monoclinic LiMg<sub>6</sub>Ga<sub>2</sub>AlTe<sub>9</sub> (space group #8), gap: HSE06, wavelength: 589, thickness: 500 / r²SCAN with spin-orbit coupling, by independent particles and with the shift to HSE06's gap / variation of the optical absorption onset with polarisation (SOC included): 1.39 eV / upper limit of solar power conversion efficiency (PCE) for a 500 nm film with SOC included: 24.2 % / electronic part of the relative permittivity at the IPA level with spin-orbit effects: 6.25
cubic Rb<sub>4</sub>Au<sub>3</sub>Br (space group #229), gap: G0W0, wavelength: 589, thickness: 500 / r²SCAN with spin-orbit coupling, by independent particles and with the shift to G0W0's gap / variation of the optical absorption onset with polarisation (SOC included): 0.00 eV / optical absorption coefficient at 589 nm including spin-orbit coupling: 0 per μm / upper limit of solar power conversion efficiency (PCE) for a 500 nm film with SOC included: 6.8 % / electronic part of the relative permittivity at the IPA level with spin-orbit effects: 4.41 / Abbe number with SOC: 8.8
orthorhombic Na<sub>3</sub>Cu<sub>3</sub>SeS<sub>2</sub> (space group #63), gap: HSE06, wavelength: 589, thickness: 500 / r²SCAN with spin-orbit coupling, by independent particles and with the shift to HSE06's gap / variation of the optical absorption onset with polarisation (SOC included): 2.51 eV / optical absorption coefficient at 589 nm including spin-orbit coupling: 5.69 per μm / upper limit of solar power conversion efficiency (PCE) for a 500 nm film with SOC included: 31.7 % / electronic part of the relative permittivity at the IPA level with spin-orbit effects: 5.99